First-principles data

Q: What does r2SCAN meta-GGA give for PaCoTlS3 (Cmcm, no. 63) (at 300 K)?
A: The median free path of the heat carriers is 4.9 nm, the v_median of heat-carrying phonons is 1.3 km/s and the median lifetime of the phonons responsible for heat conduction is 3.7 ps.

Q: What does r2SCAN+U give for MoGaO4 (I41md, no. 109) (at 600 K)?
A: The median free path of the heat carriers is 16 nm, the v_median of heat-carrying phonons is 3.6 km/s and the median lifetime of the phonons responsible for heat conduction is 3.8 ps.

Task: estimate the r2SCAN+U result for VTa2O6 (P42/mnm, no. 136) (at 600 K).
Answer: median free path of the heat carriers 10 nm, v_median of heat-carrying phonons 2.9 km/s and median lifetime of the phonons responsible for heat conduction 3.5 ps

Task: estimate the r2SCAN meta-GGA result for beta′-MoO3 (P21/c, no. 14) (at 600 K).
Answer: median free path of the heat carriers 2.9 nm, v_median of heat-carrying phonons 3.1 km/s and median lifetime of the phonons responsible for heat conduction 0.95 ps

Q: What does r2SCAN+U give for Hf2MnBa3O9 (P-3m1, no. 164) (at 600 K)?
A: The median free path of the heat carriers is 26 nm, the v_median of heat-carrying phonons is 2.9 km/s and the median lifetime of the phonons responsible for heat conduction is 7.5 ps.

Q: What does r2SCAN meta-GGA give for 2H delafossite AlAgO2 (at 300 K)?
A: The median free path of the heat carriers is 44 nm, the v_median of heat-carrying phonons is 5.1 km/s and the median lifetime of the phonons responsible for heat conduction is 12 ps.

Task: estimate the r2SCAN meta-GGA result for Ti4AlN3 (P63/mmc, no. 194) (at 300 K).
Answer: median free path of the heat carriers 51 nm, v_median of heat-carrying phonons 4.0 km/s and median lifetime of the phonons responsible for heat conduction 14 ps

Q: What does r2SCAN meta-GGA give for AlInCu2SeS3 (P1, no. 1) (at 300 K)?
A: The median free path of the heat carriers is 170 nm, the v_median of heat-carrying phonons is 2.6 km/s and the median lifetime of the phonons responsible for heat conduction is 57 ps.

Task: estimate the r2SCAN+rVV10 result for AlInMgSe4 (I-4, no. 82) (at 600 K).
Answer: median free path of the heat carriers 45 nm, v_median of heat-carrying phonons 2.0 km/s and median lifetime of the phonons responsible for heat conduction 19 ps

Q: What does r2SCAN meta-GGA give for CuGaAlO4 (P4122) (at 600 K)?
A: The median free path of the heat carriers is 48 nm, the v_median of heat-carrying phonons is 4.3 km/s and the median lifetime of the phonons responsible for heat conduction is 9.4 ps.

Q: What does r2SCAN+rVV10 give for La2Te2S (Cmc21, no. 36) (at 300 K)?
A: The median free path of the heat carriers is 17 nm, the v_median of heat-carrying phonons is 1.5 km/s and the median lifetime of the phonons responsible for heat conduction is 11 ps.

Q: What does r2SCAN meta-GGA give for Zn2Ge2As3P (C2) (at 300 K)?
A: The median free path of the heat carriers is 220 nm, the v_median of heat-carrying phonons is 2.8 km/s and the median lifetime of the phonons responsible for heat conduction is 62 ps.

Q: What does r2SCAN+rVV10 give for MoO2F2 (Cmcm, no. 63) (at 600 K)?
A: The median free path of the heat carriers is 2.2 nm, the v_median of heat-carrying phonons is 2.7 km/s and the median lifetime of the phonons responsible for heat conduction is 0.61 ps.

Q: What does r2SCAN meta-GGA give for CaMoO4 (I41/amd) (at 300 K)?
A: The median free path of the heat carriers is 11 nm, the v_median of heat-carrying phonons is 2.7 km/s and the median lifetime of the phonons responsible for heat conduction is 3.5 ps.

Task: estimate the r2SCAN meta-GGA result for Zn2MgS3 (Cmc21, no. 36) (at 300 K).
Answer: median free path of the heat carriers 290 nm, v_median of heat-carrying phonons 2.7 km/s and median lifetime of the phonons responsible for heat conduction 97 ps

Q: What does r2SCAN+rVV10 give for CrW3S8 (P-6m2) (at 300 K)?
A: The median free path of the heat carriers is 350 nm, the v_median of heat-carrying phonons is 3.1 km/s and the median lifetime of the phonons responsible for heat conduction is 62 ps.

Q: What does r2SCAN meta-GGA give for Al7GaN8 (Cm, no. 8) (at 300 K)?
A: The median free path of the heat carriers is 650 nm, the v_median of heat-carrying phonons is 5.6 km/s and the median lifetime of the phonons responsible for heat conduction is 100 ps.

Task: estimate the r2SCAN+U result for SrNiSe2O8 (R-3, no. 148) (at 300 K).
Answer: median free path of the heat carriers 6.0 nm, v_median of heat-carrying phonons 2.1 km/s and median lifetime of the phonons responsible for heat conduction 2.4 ps

Q: What does r2SCAN+U give for rhombohedral perovskite CrLaO3 (at 300 K)?
A: The median free path of the heat carriers is 3.7 nm, the v_median of heat-carrying phonons is 2.8 km/s and the median lifetime of the phonons responsible for heat conduction is 1.6 ps.

Q: What does r2SCAN meta-GGA give for Ba3Si6O9N4 (P3, no. 143) (at 600 K)?
A: The median free path of the heat carriers is 13 nm, the v_median of heat-carrying phonons is 2.7 km/s and the median lifetime of the phonons responsible for heat conduction is 4.5 ps.

Task: estimate the r2SCAN meta-GGA result for A15 Nb3Te (at 300 K).
Answer: median free path of the heat carriers 35 nm, v_median of heat-carrying phonons 2.2 km/s and median lifetime of the phonons responsible for heat conduction 17 ps

Q: What does r2SCAN+U give for InNiTeO6 (P42nm, no. 102) (at 300 K)?
A: The median free path of the heat carriers is 23 nm, the v_median of heat-carrying phonons is 3.1 km/s and the median lifetime of the phonons responsible for heat conduction is 7.7 ps.

Task: estimate the r2SCAN+rVV10 result for Ba2GeTe2Se2 (P21/m) (at 600 K).
Answer: median free path of the heat carriers 8.9 nm, v_median of heat-carrying phonons 1.5 km/s and median lifetime of the phonons responsible for heat conduction 4.8 ps

Task: estimate the r2SCAN+U result for MnSi(BO3)2 (R-3) (at 300 K).
Answer: median free path of the heat carriers 33 nm, v_median of heat-carrying phonons 4.7 km/s and median lifetime of the phonons responsible for heat conduction 6.8 ps

Task: estimate the r2SCAN meta-GGA result for AlInZnS4 (I-4, no. 82) (at 600 K).
Answer: median free path of the heat carriers 75 nm, v_median of heat-carrying phonons 2.7 km/s and median lifetime of the phonons responsible for heat conduction 22 ps

Q: What does r2SCAN meta-GGA give for aluminium cyclohexaphosphate (AlP3O9) (at 300 K)?
A: The median free path of the heat carriers is 16 nm, the v_median of heat-carrying phonons is 3.2 km/s and the median lifetime of the phonons responsible for heat conduction is 5.8 ps.

Task: estimate the r2SCAN meta-GGA result for vuagnatite (CaAlSiO5H) (at 600 K).
Answer: median free path of the heat carriers 15 nm, v_median of heat-carrying phonons 4.7 km/s and median lifetime of the phonons responsible for heat conduction 2.8 ps

Q: What does r2SCAN+rVV10 give for SnSeS (C2/m, no. 12) (at 300 K)?
A: The median free path of the heat carriers is 54 nm, the v_median of heat-carrying phonons is 2.6 km/s and the median lifetime of the phonons responsible for heat conduction is 20 ps.

Q: What does r2SCAN meta-GGA give for Al2CTe (I-42d, no. 122) (at 600 K)?
A: The median free path of the heat carriers is 76 nm, the v_median of heat-carrying phonons is 3.2 km/s and the median lifetime of the phonons responsible for heat conduction is 21 ps.

Task: estimate the r2SCAN meta-GGA result for ZnMnLa2As2O2 (P-4m2, no. 115) (at 600 K).
Answer: median free path of the heat carriers 15 nm, v_median of heat-carrying phonons 2.4 km/s and median lifetime of the phonons responsible for heat conduction 6.8 ps

Task: estimate the r2SCAN meta-GGA result for MgB2O4 (Pbcn) (at 600 K).
Answer: median free path of the heat carriers 2.1 nm, v_median of heat-carrying phonons 4.5 km/s and median lifetime of the phonons responsible for heat conduction 0.50 ps

Q: What does r2SCAN+rVV10 give for VS3 (P21/m) (at 600 K)?
A: The median free path of the heat carriers is 14 nm, the v_median of heat-carrying phonons is 3.2 km/s and the median lifetime of the phonons responsible for heat conduction is 3.9 ps.